DFT results

transition state in the aqueous cleavage of the Ge-H bond of GeH2(GeH3)-H (a cluster model of germanium) by water, 3 further explicit waters, in pure water, direct path with no adduct; at this point: Ge-O forms, Ge-H breaks and 4 H transfers by B3LYP-D4/C-PCM → Ge–H_LG distance (LG: leaving group) 1.798 Å, unsigned wavenumber of the imaginary mode 364 1/cm, germanium–oxygen separation along the forming bond 2.076 Å, entering group–reaction centre–leaving group angle 173 °
second transition state in the aqueous cleavage of the Ge-H bond of Ge(OH)3-H by HF2⁻, 3 further explicit waters, etchant at 1 mol/L, associative path; at this point: Ge-H breaks and H transfer by B3LYP-D4/C-PCM → Ge–H_LG distance (LG: leaving group) 1.924 Å, unsigned wavenumber of the imaginary mode 644 1/cm
gaseous GeH2(CF3)⁻, singlet, anion of: dihydrido(trifluoromethyl)germanium by ωB97X-D3(BJ) → distance from central Ge to ligand H 1.599 Å, Ge–C interatomic distance 2.075 Å, θ_C-Ge-H 92 °, angle H-Ge-H 94 °
gaseous GeHBr3, name: tribromogermane by ωB97X-D3(BJ) → Ge–H interatomic distance 1.522 Å, distance from central Ge to ligand Br 2.271 Å, angle Br-Ge-Br 109 °, θ_Br-Ge-H 110 °
second transition state in the aqueous cleavage of the Ge-H bond of GeH(SiH3)(OH)-H (a cluster model of SiGe) by HF2⁻, 3 further explicit waters, etchant at 1 mol/L, associative path; at this point: Ge-H breaks and H transfer by B3LYP-D4/C-PCM → Ge–H_LG distance (LG: leaving group) 1.949 Å, unsigned wavenumber of the imaginary mode 534 1/cm
first intermediate in the aqueous cleavage of the Ge-H bond of Ge(GeH3)(OH)2-H (a cluster model of germanium) by OH⁻, 3 further explicit waters, etchant at 1 mol/L, associative path; at this point: adduct by B3LYP-D4/C-PCM → Ge–H_LG distance (LG: leaving group) 1.547 Å
first intermediate in the aqueous cleavage of the Ge-H bond of Ge(SiH3)(OH)2-H (a cluster model of SiGe) by F⁻, 3 further explicit waters, etchant at 1 mol/L, associative path; at this point: adduct by B3LYP-D4/C-PCM → Ge–H_LG distance (LG: leaving group) 1.539 Å, new Ge–F bond length 2.134 Å, angle between the newly formed bond and the leaving-group bond 85 °
gaseous GeH(OMe), name: hydrido(methoxo)germanium by ωB97X-D3(BJ) → distance from central Ge to ligand H 1.611 Å, Ge–O interatomic distance 1.772 Å, θ_H-Ge-O 96 °
gaseous GeH2I2, name: diiodogermane by ωB97X-D3(BJ) → distance from central Ge to ligand H 1.526 Å, distance from central Ge to ligand I 2.477 Å, angle H-Ge-H 113 °, minimum H-Ge-I angle 108 °, ∠(H–Ge–I)_max 109 °, angle I-Ge-I 109 °
gaseous GeHI2, name: diiodogermyl radical by ωB97X-D3(BJ) → Ge–H interatomic distance 1.547 Å, distance from central Ge to ligand I 2.485 Å, θ_H-Ge-I 108 °, angle I-Ge-I 110 °
transition state in the aqueous cleavage of the Ge-H bond of GeH(GeH3)2-H (a cluster model of germanium) by F⁻, 4 further explicit waters, etchant at 1 mol/L, direct path with no adduct; at this point: Ge-F forms, Ge-H breaks and H transfer by B3LYP-D4/C-PCM → Ge–H_LG distance (LG: leaving group) 2.081 Å, unsigned wavenumber of the imaginary mode 593 1/cm, germanium–fluorine separation along the forming bond 1.909 Å, entering group–reaction centre–leaving group angle 177 °
third transition state in the aqueous cleavage of the Ge-H bond of GeH(GeH3)2-H (a cluster model of germanium) by OH⁻, 2 further explicit waters, etchant at 1 mol/L, associative path; at this point: H transfer by B3LYP-D4/C-PCM → Ge–H_LG distance (LG: leaving group) 3.319 Å, unsigned wavenumber of the imaginary mode 1306 1/cm
intermediate in the aqueous oxidation of the Ge-H bond of Ge(GeH3)2F-H (a cluster model of germanium) by peracetic acid, 3 further explicit waters, etchant at 1 mol/L, multistep oxidation; at this point: adduct by B3LYP-D4/C-PCM → Ge–H_LG distance (LG: leaving group) 1.537 Å, new Ge–O bond length 2.525 Å, angle between the newly formed bond and the leaving-group bond 82 °
transition state in the aqueous cleavage of the Ge-H bond of GeH(GeH3)(OH)-H (a cluster model of germanium) by HF2⁻, 3 further explicit waters, etchant at 1 mol/L, direct path with no adduct; at this point: Ge-F forms, Ge-H breaks and H transfer by B3LYP-D4/C-PCM → Ge–H_LG distance (LG: leaving group) 1.931 Å, unsigned wavenumber of the imaginary mode 498 1/cm, germanium–fluorine separation along the forming bond 1.956 Å, entering group–reaction centre–leaving group angle 177 °
first transition state in the aqueous cleavage of the Ge-H bond of Ge(GeH3)(OH)2-H (a cluster model of germanium) by OH⁻, 3 further explicit waters, etchant at 1 mol/L, associative path; at this point: Ge-O forms by B3LYP-D4/C-PCM → Ge–H_LG distance (LG: leaving group) 1.536 Å, unsigned wavenumber of the imaginary mode 96 1/cm, germanium–oxygen separation along the forming bond 2.754 Å, entering group–reaction centre–leaving group angle 78 °
the first transition state in the aqueous cleavage of the Ge-H bond of Ge(SiH3)F2-H (a cluster model of SiGe) by HF, 3 further explicit waters, etchant at 1 mol/L, associative path; at this point: Ge-F forms and H transfer by B3LYP-D4/C-PCM → Ge–H_LG distance (LG: leaving group) 1.527 Å, unsigned wavenumber of the imaginary mode 123 1/cm, germanium–fluorine separation along the forming bond 2.354 Å, entering group–reaction centre–leaving group angle 81 °